Calculated properties

F-modified TiN(100) (N → 3 F, 2.8 per nm²), initially bare, recoil ejection of F from the surface, T = 0 K, cell area A = 0.71 nm², E_recoil = 7.93 eV, outward and ⊥ surface, F bound to 4 substrate Ti atoms, height −2.13 Å relative to the topmost atom, single trajectory | r2SCAN molecular dynamics (remark: the fragment may still share charge with the slab where its flight was stopped) | instantaneous Ek of F in the surface-normal direction at 6.05 fs: 7.60 eV | instantaneous Ek of F in the surface-normal direction at 12.34 fs: 6.69 eV | instantaneous Ek of F in the surface-normal direction at 17.98 fs: 5.55 eV | instantaneous Ek of F in the surface-normal direction at 25.53 fs: 4.18 eV | instantaneous Ek of F in the surface-normal direction at 34.14 fs: 3.15 eV | instantaneous Ek of F in the surface-normal direction at 43.79 fs: 2.44 eV
a-HfO2 with each replaced O exchanged for 2 F, 0.8 per nm², starting from the bare surface, recoil ejection of F from the surface, T = 0 K, cell area A = 1.19 nm², E_recoil = 9.467 eV, outward and ⊥ surface, F bound to 2 substrate Hf atoms, height −0.57 Å relative to the topmost atom, single trajectory | r2SCAN molecular dynamics (remark: the fragment may still share charge with the slab where its flight was stopped; a learned potential made the glass) | instantaneous Ek of F in the surface-normal direction at 5.58 fs: 8.62 eV | instantaneous Ek of F in the surface-normal direction at 11.57 fs: 7.09 eV | instantaneous Ek of F in the surface-normal direction at 17.05 fs: 5.83 eV | instantaneous Ek of F in the surface-normal direction at 24.31 fs: 4.57 eV | instantaneous Ek of F in the surface-normal direction at 32.37 fs: 3.61 eV | instantaneous Ek of F in the surface-normal direction at 41.22 fs: 2.93 eV